Simulation summary

compound; case; method; result
gaseous NbF5(CO); name: carbonylpentafluoroniobium; ωB97X-D3(BJ); "shortest Nb-F distance (center to ligand) 1.826 Å; longest Nb-F distance (center to ligand) 1.867 Å; Nb-C distance 2.546 Å; smallest C-Nb-F angle 78 degrees; largest C-Nb-F angle 180 degrees; smallest F-Nb-F angle 88 degrees"
gaseous NbF5(thf); thf: tetrahydrofuran; PBE0-D3(BJ); "shortest Nb-F distance (centre to ligand) 1.837 Å; longest Nb-F distance (centre to ligand) 1.873 Å; Nb-O distance (centre to ligand) 2.213 Å; intrinsic atomic orbital charge on the central Nb 2.16 e; Bader charge on the central Nb 3.15 e"
gaseous NbF4(NCO)⁻; doublet, anion of: tetrafluoro(isocyanato)niobium; ωB97X-D3(BJ); "shortest Nb-F distance (center to ligand) 1.884 Å; longest Nb-F distance (center to ligand) 1.964 Å; Nb-N distance 2.126 Å; smallest F-Nb-F angle 89 degrees; largest F-Nb-F angle 127 degrees; smallest F-Nb-N angle 88 degrees"